crystal; space group; theory; result
CrMo2F9; Cmcm, No. 63; r2SCAN+U; "spin-spiral energy gain over the lowest collinear state 0.0 meV per magnetic atom; twist rate of the spin spiral 0 ° per nm; angular deviation δθ from collinearity for the nearest twisted spin pair in the magnetic spiral 0.00 °"
Fe2CrO6; R3m, No. 160; r2SCAN+U; "spin-spiral energy gain over the lowest collinear state 11.4 meV per magnetic atom; twist rate of the spin spiral 357 ° per nm; real-space periodicity of the spiral magnetic order 10 Å; angular deviation δθ from collinearity for the nearest twisted spin pair in the magnetic spiral 62 °"
Cu2FeSc3O7; R3m; r2SCAN+U; "spin-spiral energy gain over the lowest collinear state 16.5 meV per magnetic atom; twist rate of the spin spiral 369 ° per nm; real-space periodicity of the spiral magnetic order 10 Å; angular deviation δθ from collinearity for the nearest twisted spin pair in the magnetic spiral 60 °"
CsLiFeCrV2O9; P21/m; DFT-r2SCAN; "spin-spiral energy gain over the lowest collinear state 1.6 meV per magnetic atom; twist rate of the spin spiral 292 ° per nm; real-space periodicity of the spiral magnetic order 12 Å; angular deviation δθ from collinearity for the nearest twisted spin pair in the magnetic spiral 84 °"
Al2VO4; Pmmn, No. 59; r2SCAN+U; "spin-spiral energy gain over the lowest collinear state 3.2 meV per magnetic atom; twist rate of the spin spiral 234 ° per nm; real-space periodicity of the spiral magnetic order 15 Å; angular deviation δθ from collinearity for the nearest twisted spin pair in the magnetic spiral 34 °"
wurtzite CoO; -; r2SCAN+U; "spin-spiral energy gain over the lowest collinear state 0.7 meV per magnetic atom; angular deviation δθ from collinearity for the nearest twisted spin pair in the magnetic spiral 69 °"
NaCaGd2Y3O5Br2Cl4; Cm, No. 8; DFT-r2SCAN; "spin-spiral energy gain over the lowest collinear state 3.3 meV per magnetic atom; twist rate of the spin spiral 232 ° per nm; real-space periodicity of the spiral magnetic order 16 Å; angular deviation δθ from collinearity for the nearest twisted spin pair in the magnetic spiral 89 °"
Fe2Ti8O19; P-1; r2SCAN+U; "spin-spiral energy gain over the lowest collinear state 0.0 meV per magnetic atom; fraction of the spin-twist energy cost canceled by competing exchange interactions 10 %; angular deviation δθ from collinearity for the nearest twisted spin pair in the magnetic spiral 0.00 °; twist rate of the spin spiral 0 ° per nm"
YFe3Si2; P6/mmm; DFT-r2SCAN; "spin-spiral energy gain over the lowest collinear state 0.0 meV per magnetic atom; twist rate of the spin spiral 0 ° per nm; angular deviation δθ from collinearity for the nearest twisted spin pair in the magnetic spiral 0.00 °; fraction of the spin-twist energy cost canceled by competing exchange interactions 5 %"
Cu3Mg4Fe3Sb2O15; P-62m; r2SCAN+U; "spin-spiral energy gain over the lowest collinear state 0.0 meV per magnetic atom; twist rate of the spin spiral 0 ° per nm; angular deviation δθ from collinearity for the nearest twisted spin pair in the magnetic spiral 0.00 °"
Cr3Co7Ga6; P-4m2; DFT-r2SCAN; "spin-spiral energy gain over the lowest collinear state 0.0 meV per magnetic atom; twist rate of the spin spiral 0 ° per nm; angular deviation δθ from collinearity for the nearest twisted spin pair in the magnetic spiral 0.00 °"
L10 MnGa; -; DFT-r2SCAN; "spin-spiral energy gain over the lowest collinear state 0.0 meV per magnetic atom; twist rate of the spin spiral 0 ° per nm; angular deviation δθ from collinearity for the nearest twisted spin pair in the magnetic spiral 0.00 °; fraction of the spin-twist energy cost canceled by competing exchange interactions 50 %"
LiMnP; Pnma, No. 62; DFT-r2SCAN; "spin-spiral energy gain over the lowest collinear state 1.8 meV per magnetic atom; twist rate of the spin spiral 139 ° per nm; real-space periodicity of the spiral magnetic order 26 Å; angular deviation δθ from collinearity for the nearest twisted spin pair in the magnetic spiral 15 °"
Fe3Co3Ga2; Pmmm, No. 47; DFT-r2SCAN; "spin-spiral energy gain over the lowest collinear state 0.0 meV per magnetic atom; fraction of the spin-twist energy cost canceled by competing exchange interactions 20 %; angular deviation δθ from collinearity for the nearest twisted spin pair in the magnetic spiral 0.00 °; twist rate of the spin spiral 0 ° per nm"
ZrFe3Si2; P6/mmm, No. 191; DFT-r2SCAN; "spin-spiral energy gain over the lowest collinear state 0.0 meV per magnetic atom; twist rate of the spin spiral 0 ° per nm; angular deviation δθ from collinearity for the nearest twisted spin pair in the magnetic spiral 0.00 °; fraction of the spin-twist energy cost canceled by competing exchange interactions 35 %"
Mg3VO4; R-3m, No. 166; DFT-r2SCAN; "spin-spiral energy gain over the lowest collinear state 2.8 meV per magnetic atom; twist rate of the spin spiral 404 ° per nm; real-space periodicity of the spiral magnetic order 9 Å; angular deviation δθ from collinearity for the nearest twisted spin pair in the magnetic spiral 60 °"